DFT results

Within r2SCAN meta-GGA, In substituting for Al in Ag4Zn2Al (Cmmm) (1 in 4) (remark: doubtful) is found to have a density of electronic states g(E) within roughly 0.4 eV on either side of the Fermi level of 0.261 states/eV per atom. Within GGA-PBEsol, a neutral Sn vacancy (site 2 of 2) in Si5GeSn4 (I-4m2) (30-atom cell, from the pure elements) (remark: doubtful: a label or description may not fit the structure that was computed) is found to have an E_form of 1.89 eV. Within LAK, the (311) surface of diamond cubic Si (Fd-3m) (16.4 Å film, hydrogen-capped) (remark: doubtful: it includes the strain energy of another functional's geometry) is found to have a γ (relative to bulk and molecular H2) of 0.266 J m⁻². The (100) surface of TaSi2C3 (I-4m2) (6.3 Å film) was studied in MS1 (remark: doubtful: the gap is so narrow that the bands may be crossed or inverted), where its computed E_gap equals 0.14 eV. Within DFT-LDA, a (001) film of Y3Sc2 (about 8 Å thick ({11-21} on the underlying hexagonal axes)) is found to have a density of electronic states g(E) within roughly 0.2 eV on either side of the Fermi level of 1.948 states/eV per atom. the TaRh3(10-10) surface (P63/mmc) (9.5 Å film) was studied in TM (remark: doubtful: it includes the strain energy of another functional's geometry), where its E_surf equals 3.18 J m⁻². V_Zr⁰ (site 2 of 3) in Zr5S8 (R-3m) (26-atom cell) was studied in HISS, where its density of electronic states g(E) within roughly 0.4 eV on either side of the Fermi level equals 0.174 states/eV per atom. Within PET-OMat-S (machine-learned potential), BaIr2B2 (I4/mmm) is found to have a formation enthalpy of -0.49 eV/atom. A neutral Br vacancy (site 2 of 2) in WTlOBr4 (C2/m) (28-atom cell) was studied in r2SCAN+rVV10, where its density of electronic states g(E) within roughly 0.4 eV on either side of the Fermi level equals 0.581 states/eV per atom. BiSbSe2Te (P21/m) was studied in PET-MAD-S 1.6 (machine-learned potential) (remark: doubtful: it includes the strain energy of another functional's geometry), where its formation enthalpy equals -0.27 eV/atom. Within GGA-PBEsol, Na6H2ClF3 (Cm) is found to have a ⟨ε_∞⟩ of 2.421 and an orientationally averaged refractive index in the long-wavelength limit of 1.556. Pd substituting for Ag (10-fold site) in SrAuAg2 (R3m) (1 in 16) was studied in r2SCAN meta-GGA, where its a equals 4.701 Å, its unit-cell edge length c equals 15.36 Å, its ⟨d_NN⟩ (dopant site, 10-fold coordination) equals 2.993 Å and its atomic volume change ΔΩ/Ω_0 equals -0.456 %. the Pt3AuZn2(110) surface (P4/mmm) (8.0 Å film) was studied in r2SCAN meta-GGA, where its mean NN distance equals 2.628 Å, its slab thickness between the outermost nuclei equals 6.250 Å and its minimum nearest-neighbour distance equals 2.547 Å. Within SevenNet-l3i5+D3(BJ) (machine-learned potential), Sr2TeBr2 (R-3m) is found to have a C44 of 8.59 GPa and a Poisson's ratio (Voigt–Reuss–Hill average) of 0.288. Within GGA-PBEsol, the YPt2Ga(11-20) surface (P63/mmc) (10.8 Å film) is found to have a WF of 4.03 eV. the La2AgIn3(11-20) surface (P3m1) (4.9 Å film) was studied in GGA-PBEsol, where its density of electronic states g(E) within roughly 0.2 eV on either side of the Fermi level equals 1.090 states/eV per atom.